Computed values

At the r2SCAN+rVV10 level, Sb-121 Moessbauer spectrometry of LaSnSb3 (No. 57) shows an average Mössbauer isomer shift (IS) referenced to InSb of -1.53 mm/s.

According to r2SCAN+rVV10, Sb-121 Moessbauer spectrometry of SbSeS5 (No. 1) has an average Mössbauer isomer shift (IS) referenced to InSb of -4.19 mm/s.

According to r2SCAN+rVV10, the 121Sb Mössbauer spectrum of SnSb7 (Pm) has an average Mössbauer isomer shift (IS) referenced to InSb of -2.36 mm/s.

At the DFT-r2SCAN level, Sb-121 Moessbauer spectrometry of Sr2Rh4GeSb3 (No. 115) shows an average Mössbauer isomer shift (IS) referenced to InSb of 1.72 mm/s.

At the r2SCAN+rVV10 level, Sb-121 Moessbauer spectrometry of Y3ScSb4 (No. 65) shows an average Mössbauer isomer shift (IS) referenced to InSb of 1.41 mm/s.

According to r2SCAN+rVV10, Sb-121 Moessbauer spectrometry of Sb3AsS6 (No. 26) has an average Mössbauer isomer shift (IS) referenced to InSb of -6.13 mm/s.

At the r2SCAN+rVV10 level, Sb-121 Moessbauer spectrometry of Sc4BiSb2Te (No. 10) shows an average Mössbauer isomer shift (IS) referenced to InSb of 1.49 mm/s.

At the DFT-r2SCAN level, Sb-121 Moessbauer spectrometry of La2Ir4SnSb3 (No. 115) shows an average Mössbauer isomer shift (IS) referenced to InSb of 2.48 mm/s.

According to DFT-r2SCAN, Sb-121 Moessbauer spectrometry of Hf3Pd4Sb4 (No. 121) has an average Mössbauer isomer shift (IS) referenced to InSb of 1.86 mm/s.